Simulation summary

| crystal | space group | system | functional | remark | surface energy per unit area [J m-2] |
|---|---|---|---|---|---|
| Ce2N2Se(11-20) surface | P-3m1 | d_slab = 7.8 Å | PET-OMat-S+D3(BJ) (machine-learned potential) | - | 1.2 |
| Cs2PuO2Cl4(001) surface | C2/m | d_slab = 17.7 Å | vdW-DF2 | doubtful: it includes the strain energy of another functional's geometry | 0.1 |
| Ti6C2N(100) surface | P42/mnm | d_slab = 9.9 Å | HISS | doubtful: it includes the strain energy of another functional's geometry | 3.0 |
| K2LiGaAs2(110) surface | Cmce | d_slab = 4.8 Å | GAM | doubtful: it includes the strain energy of another functional's geometry | 0.3 |
| In6Al7(10-11) surface | R-3m | d_slab = 9.5 Å | mBEEF | doubtful: it includes the strain energy of another functional's geometry | 0.5 |
| La3Al2Sn2(010) surface | Immm | d_slab = 6.8 Å | HSE | doubtful: it includes the strain energy of another functional's geometry | 1.2 |
| Ti5Ge | Cmmm | (010) surface, 6.4 Å film | r²SCAN | - | 2.2 |
| Au3Cu2Ge(110) surface | P4/mmm | d_slab = 4.4 Å | HSE12+SOC | doubtful: it includes the strain energy of another functional's geometry | 0.9 |